formula	space group	method	remark	bulk modulus B [GPa]
PbZn3Se2Te2	Pm	PET-OMat-S (machine-learned potential)	-	31
SnZn3Ba2	Pmm2, orthorhombic	GGA-PBEsol	-	36
Hf2SiPTe2	P-4m2, tetragonal	rVV10	-	50
Ti4Ta2C3N3	P3m1, trigonal	GGA-PBEsol	-	293
FeRu2Hf3	P4/mmm, tetragonal	GGA-PBEsol	-	204
VTaMoRu	P4mm	GGA-PBEsol	-	257
Au5AgTi2	Cmmm, orthorhombic	GGA-PBEsol	-	168
NiIrMnNb	Pmmm, orthorhombic	MACE-MPA-0 (machine-learned potential)	-	208
CdNa2SiSe4	I-42m, tetragonal	PBEsol+D4	-	33
Ti5ZrN6	P-3m1, trigonal	PET-OMAD-S (machine-learned potential)	-	265
AlMo4MgC2	P-6m2, hexagonal	GGA-PBEsol	-	172
GaCuPdMg	F-43m, cubic	MACE-MPA-0 (machine-learned potential)	-	99
ordered MgSiP1.5Sb0.5	C2, monoclinic	SevenNet-l3i5 (machine-learned potential)	-	61
tetragonal palladous oxide	-	r²SCAN	-	181
SnCaN2	I-42d, tetragonal	PET-OMat-S (machine-learned potential)	doubtful: it relaxed to a cell whose proportions differ from the given one's by over 8%	83
Li2KP	R-3m, rhombohedral	PET-OMAD-S+D3(BJ) (machine-learned potential)	-	25